Simulation summary

initially clean m-ZrO₂(001) with 5.6 HCl/nm² adsorbed (rearranged structure), A = 1.07 nm² per surface cell by r2SCAN+rVV10 (remark: a rebuilt layer, which a real surface needn't reach) -> change in vacuum level on surface modification, aligned to the potential in the slab interior 0.24 eV
I-substituted H/4H-SiC(0001) (one H atop each outermost Si, 3.1 H per nm² replaced), A = 0.98 nm² per surface cell by r2SCAN+rVV10 (remark: on the hexagonally stacked one of this polytype's two terraces; this method missed its lab check on level shifts) -> change in vacuum level on surface modification, aligned to the potential in the slab interior 0.28 eV
hydroxylated tetragonal SrTiO₃(001) surface with SrO termination in reconstructed form, carrying OH that bridge two Sr and lattice OH, after 3.3 OH per nm² were exchanged for Br, A = 1.21 nm² per surface cell by r2SCAN+rVV10 -> change in vacuum level on surface modification, aligned to the potential in the slab interior 2.88 eV
hydroxylated bixbyite Y2O3(111), with 3.1 bridging OH per nm², after adsorbing 3.1 HCl per nm², 1.94 nm² cell by r2SCAN+rVV10 (remark: a rebuilt layer, which a real surface needn't reach) -> change in vacuum level on surface modification, aligned to the potential in the slab interior 0.91 eV
SnO₂(110) (rutile, initially clean) + 1.6 HBr(ads) per nm², A = 1.29 nm² per surface cell by r2SCAN+rVV10 (remark: sensitive to the slab's thickness) -> change in vacuum level on surface modification, aligned to the potential in the slab interior -0.09 eV
InP(110) + 16.3 F/nm² (adsorbed on the bare surface), A = 1.47 nm² per surface cell by RPBE//r2SCAN+rVV10 (remark: a rebuilt layer, which a real surface needn't reach; r2SCAN+rVV10 missed its lab check on level shifts) -> change in vacuum level on surface modification, aligned to the potential in the slab interior 0.79 eV
Si0.5Ge0.5(100)-(2×1), with one H on each dimer atom, after adsorbing 13.1 O per nm², 1.23 nm² cell by RPBE//r2SCAN+rVV10 (remark: a rebuilt layer, which a real surface needn't reach; one random arrangement of the alloy; r2SCAN+rVV10 missed its lab check on level shifts) -> change in vacuum level on surface modification, aligned to the potential in the slab interior 0.37 eV
Ge(100) 2×1 with both atoms of every dimer bearing one H, and F in place of 1.6 H per nm², A = 1.28 nm² per surface cell by r2SCAN+rVV10 (remark: this method missed its lab check on level shifts) -> change in vacuum level on surface modification, aligned to the potential in the slab interior 0.59 eV
H-terminated Si(111) (one H per top Si atom) with 3.5 H per nm² additionally adsorbed, A = 1.15 nm² per surface cell by HSE06//r2SCAN+rVV10 (remark: a rebuilt layer, which a real surface needn't reach; r2SCAN+rVV10 missed its lab check on level shifts) -> change in vacuum level on surface modification, aligned to the potential in the slab interior 0.02 eV
a rearranged form of hydroxylated hexagonal La2O3(0001), with OH, after replacing 2.5 OH per nm² by Br, 1.20 nm² cell by HSE06//r2SCAN+rVV10 (remark: a rebuilt layer, which a real surface needn't reach) -> change in vacuum level on surface modification, aligned to the potential in the slab interior 1.29 eV
initially bare GaAs(110), after adsorbing 8.9 H per nm², 1.35 nm² cell by r2SCAN+rVV10 (remark: this method missed its lab check on level shifts) -> change in vacuum level on surface modification, aligned to the potential in the slab interior -0.23 eV
reconstruction of the clean β-phase Ga₂O₃ (010) face, after HBr adsorption (7.3 molecules nm⁻²), A = 1.37 nm² per surface cell by r2SCAN+rVV10 (remark: a rebuilt layer, which a real surface needn't reach) -> change in vacuum level on surface modification, aligned to the potential in the slab interior -0.02 eV
a rearranged form of amorphous Al2O3 with OH, after replacing 3.6 OH per nm² by Cl, 1.11 nm² cell by RPBE//r2SCAN+rVV10 (remark: a rebuilt layer, which a real surface needn't reach; one patch of a glass that a learned potential made) -> change in vacuum level on surface modification, aligned to the potential in the slab interior 2.48 eV
AlN(0001), with NH2 on three in four of the top Al atoms and NH3 on the rest, after replacing 9.0 NH2 per nm² by Br, 1.00 nm² cell by RPBE//r2SCAN+rVV10 (remark: a rebuilt layer, which a real surface needn't reach; the polar slab has an unscreened field) -> change in vacuum level on surface modification, aligned to the potential in the slab interior 3.06 eV
β-Si₃N₄(10-10) with 4.5 NH₂ and 4.5 NH per nm², after replacing 1.5 NH₂ per nm² by F, A = 1.32 nm² per surface cell by r2SCAN+rVV10 -> change in vacuum level on surface modification, aligned to the potential in the slab interior 0.40 eV
α-quartz SiO2(0001) with 9.7 F per nm², after replacing 1.4 O per nm² by 2 F each, 1.44 nm² cell by HSE06//r2SCAN+rVV10 -> change in vacuum level on surface modification, aligned to the potential in the slab interior 0.01 eV